First-principles data

At the GGA-PBEsol level, Nb3WC2 (Cm) shows a unit cell dimension a of 11.06 angstrom, a unit-cell parameter b of 3.092 angstrom, a length of lattice vector c of 5.361 angstrom, a density ρ of 10.07 g/cc, a mean nearest-neighbor separation of 2.146 angstrom and a β (conventional cell) of 118.9 °.

According to rVV10, ordered W₀.₅Mo₀.₅O₃ (Amm2, No. 38) has a unit cell dimension a of 3.776 angstrom, a unit-cell parameter b of 3.795 angstrom, a density ρ of 6.071 g/cc and a mean nearest-neighbor separation of 1.818 angstrom.

According to GGA-PBEsol, CuCo₂ (I4/mmm, No. 139) has a unit cell dimension a of 3.928 angstrom, a density ρ of 7.820 g/cc and a mean nearest-neighbor separation of 2.327 angstrom.

According to GGA-PBEsol, VTiO₄ (I-4m2, No. 119) ((110) plane strained biaxially by -2%) has a unit cell dimension a of 3.745 angstrom, a length of lattice vector c of 9.175 angstrom, a density ρ of 4.204 g/cc, a mean nearest-neighbor separation of 1.904 angstrom, a minimum distance from V to its nearest neighbors of 1.897 angstrom and a distance from vanadium to the furthest atom in its first coordination sphere of 1.913 angstrom.